First-principles data

Calculations on the Y-Ta-Ag-Ga compound YTaAg3Ga3 (space group P-4m2) (+1% biaxial strain in the (110) plane) with r2SCAN yield an E_strain of 1.799 meV/atom and an average in-plane normal stress (+ tensile, − compressive) of 1.541 GPa.
With PBEsol, we obtain for tetragonal silver niobate (+1% biaxial strain in the (001) plane) an E_strain of 2.301 meV/atom and an average in-plane normal stress (+ tensile, − compressive) of 3.455 GPa.
Calculations on W2MoO9 (space group Cmmm) (+2.25% biaxial strain in the (001) plane) with PBE (remark: doubtful) yield an E_strain of 19.48 meV/atom.
Calculations on hexagonal indium nitride (-3.6% biaxial strain in the (11-20) plane) with GFN1-xTB (tight binding) yield an E_strain of 18.51 meV/atom and an average in-plane normal stress (+ tensile, − compressive) of -4.807 GPa.
With PET-OMAD-S (machine-learned potential), we obtain for rock-salt lithium chloride (space group Fm-3m) (+2.4% biaxial strain in the (110) plane, other dimensions held) an E_strain of 4.498 meV/atom and an average in-plane normal stress (+ tensile, − compressive) of 1.772 GPa.
Calculations on Ti4C3 (space group R-3m) (-3% biaxial strain in the (10-10) plane) with GFN1-xTB (tight binding) yield an E_strain of 7.586 meV/atom and an average in-plane normal stress (+ tensile, − compressive) of -3.378 GPa.
With PBE+D3(BJ)-ATM, we obtain for silicon carbide (SiC) (space group I-4m2) (+2% biaxial strain in the (001) plane, other dimensions held) (remark: doubtful) an E_strain of 9.333 meV/atom.
With PET-MAD-S 1.6+D3(BJ) (machine-learned potential), we obtain for Cs2TaNbO6 (space group Pmm2) (-3.6% biaxial strain in the (001) plane, other dimensions held) an E_strain of 40.37 meV/atom and an average in-plane normal stress (+ tensile, − compressive) of -10.74 GPa.
With PBEsol, we obtain for ordered AlP0.4As0.6 (space group I-4m2) (+2% uniaxial strain along [100], other dimensions held) an E_strain of 3.689 meV/atom and an axial stress under uniaxial loading (tensile positive) of 2.726 GPa.
With vdW-DF, we obtain for graphite (carbon) (space group P6_3/mmc) (+2% biaxial strain in the (0001) plane) an E_strain of 24.73 meV/atom and an average in-plane normal stress (+ tensile, − compressive) of 20.34 GPa.
Calculations on ordered Sc0.5Ga0.5N (space group P3m1) (+4.5% biaxial strain in the (11-20) plane, other dimensions held) with MACE-MPA-0 (machine-learned potential) yield an E_strain of 38.48 meV/atom and an average in-plane normal stress (+ tensile, − compressive) of 9.858 GPa.
Calculations on titanium tungsten molybdenum carbide (Ti2WMoC4) (space group C2/m) (+3% biaxial strain in the (001) plane, other dimensions held) with PET-MAD-S 1.6 (machine-learned potential) yield an E_strain of 34.10 meV/atom and an average in-plane normal stress (+ tensile, − compressive) of 16.59 GPa.
Calculations on the Mn-Fe compound MnFe2 (space group C2/m) (-1.6% biaxial strain in the (010) plane) with MACE-MPA-0 (machine-learned potential) yield an E_strain of 4.974 meV/atom and an average in-plane normal stress (+ tensile, − compressive) of -5.130 GPa.
With rigid-ion Morse (force field), we obtain for SiZrO4 (space group I-4m2) (-2.4% biaxial strain in the (001) plane) (remark: doubtful: it relaxed to a cell whose proportions differ from the given one's by over 8%) an E_strain of 16.94 meV/atom and an average in-plane normal stress (+ tensile, − compressive) of -9.713 GPa.
Calculations on ordered Sc0.5In0.5N (space group P-6m2) (+3.6% uniaxial strain along [0001], other dimensions held) with PET-OMat-S (machine-learned potential) yield an E_strain of 11.17 meV/atom and an axial stress under uniaxial loading (tensile positive) of 6.383 GPa.
Calculations on indium aluminum antimonide (InAl5Sb6) (space group P31m) (+2.4% biaxial strain in the (10-10) plane) with MACE-MPA-0+D3(BJ) (machine-learned potential) yield an E_strain of 9.808 meV/atom and an average in-plane normal stress (+ tensile, − compressive) of 2.169 GPa.
Calculations on rutile germanium dioxide (space group P4_2/mnm) (+0.5% biaxial strain in the (001) plane) with AM05 yield an E_strain of 0.510 meV/atom and an average in-plane normal stress (+ tensile, − compressive) of 1.675 GPa.
With PET-MAD-S 1.6+D3(BJ) (machine-learned potential), we obtain for ordered Zr0.25Ti0.75O2 (space group C222) (+2.4% biaxial strain in the (010) plane, other dimensions held) an E_strain of 19.42 meV/atom and an average in-plane normal stress (+ tensile, − compressive) of 10.10 GPa.
Calculations on molybdenum niobium nitride (Mo2NbN3) (space group P-6) (+1.5% uniaxial strain along [0001]) with MACE-MPA-0 (machine-learned potential) yield an E_strain of 1.831 meV/atom and an axial stress under uniaxial loading (tensile positive) of 3.542 GPa.
With r2SCAN+rVV10, we obtain for lithium niobate (LiNbO3) (space group C2/m) (-0.5% uniaxial strain along [010]) an E_strain of 0.147 meV/atom and an axial stress under uniaxial loading (tensile positive) of -0.803 GPa.
With PET-MAD-S 1.6 (machine-learned potential), we obtain for lanthanum zirconate (La2Zr2O7) (space group Fd-3m) (+4.5% uniaxial strain along [001]) an E_strain of 17.91 meV/atom and an axial stress under uniaxial loading (tensile positive) of 9.098 GPa.
Calculations on Si2CGe (space group I-42d) (+2% biaxial strain in the (001) plane) with r2SCAN (remark: doubtful) yield an E_strain of 9.099 meV/atom.
Calculations on PbCdSeTe (space group R3m) (+0.8% uniaxial strain along [0001]) with PBEsol yield an E_strain of 0.248 meV/atom and an axial stress under uniaxial loading (tensile positive) of 0.359 GPa.
Calculations on titanium molybdenum aluminum carbide (Ti3Mo3Al2C4) (space group P3m1) (+2% biaxial strain in the (10-10) plane, other dimensions held) with PET-OMat-S (machine-learned potential) yield an E_strain of 13.41 meV/atom and an average in-plane normal stress (+ tensile, − compressive) of 8.056 GPa.